Computed values

Crystal	Space group	Functional	Result
TiNi₂ZnAl₄ intermetallic	I4/mmm, tetragonal	r²SCAN	calculated bandgap 0.0 eV
cerium copper tin sulfide Ce₃CuSnS₇	P6₃, hexagonal	r²SCAN	E_VBM − E_VBM(opposite spin) 0.95 eV; onset of opposite-spin states above the bottom of the conduction band 0.26 eV
barium strontium uranium oxide Ba₃SrU₂O₉	C2, monoclinic	r2SCAN+U	heat of formation -3.4 eV atom⁻¹
MnMoO₃(SeO₃)·H₂O	P1̄, triclinic	r2SCAN+U	logarithmic volume derivative of the magnetic moment 0.03; modulus of hydrostatic compression 46.2 GPa